First-principles data

| Compound | Space group | Theory | Remark | Energy of mixing from LiSnNO and LiGeNO in the Pca21 structure [meV/atom] |
|---|---|---|---|---|
| SnLi2GeN2O2 | Pc, No. 7 | PBE | doubtful: it includes the strain energy of another functional's geometry | 8.070 |